* tetragonal dizirconium silicide (Zr2Si) (I4/mcm), +1.5% uniaxial strain along [001], other dimensions held: r2SCAN calculated band gap 0.00 eV [expt.: unstrained Zr2Si (tetragonal, I4/mcm): band gap 0 eV (metallic, no gap)]
* yttrium zirconate pyrochlore, +3.6% uniaxial strain along [001]: HSE06 calculated smallest direct gap 4.435 eV, energy relative to the unstrained cell 13.77 meV/atom, uniaxial stress, positive in tension 9.694 GPa